Computed values

DFT-PBEsol run on rhombohedral Ge5SiN8 [R-3m], biaxial ε_∥ = -0.8%, (0001) plane finished: a-axis length = 5.720 angstrom, lattice constant c = 14.14 angstrom, density = 6.259 g cm⁻³, mean nearest-neighbor separation = 1.899 angstrom, minimum first-shell distance around Ge = 1.872 angstrom, largest Ge–ligand distance in the first coordination shell = 1.985 angstrom
PET-OMat-S (machine-learned potential) run on rhombohedral GaInNAs [R3m] finished: formation energy per atom = 0.3 eV atom⁻¹
DFT (LDA) run on NiSnCl6 [R3] finished: c33 = 34.33 GPa, c44 = 9.65 GPa, ν (Hill average) = 0.264
DFT-r2SCAN run on NaCl-type LuS finished: compression modulus = 113 GPa
PBE+D3(BJ) run on hexagonal AlBP2 [P-6m2] finished: D(E) averaged from about 0.4 eV below to about 0.4 eV above E_F = 0.290 states/eV per atom
DFT-PBEsol run on orthorhombic Ge5Si [Imm2] finished: volume per atom = 22 Å^3/atom
SCAN run on rhombohedral TaHfC2 [R-3m] finished: D(E) averaged from about 0.2 eV below to about 0.2 eV above E_F = 0.273 states/eV per atom, mean Fermi speed = 7.674 10⁵ m/s
MACE-MPA-0 (machine-learned potential) run on rhombohedral Co3OsZr2 [R-3m] finished: modulus of rigidity (Hill average) = 60.68 GPa, Young's modulus E in the Hill approximation = 164.5 GPa, c11 = 267.8 GPa, c12 = 144.1 GPa, c13 = 150.5 GPa, c33 = 277.2 GPa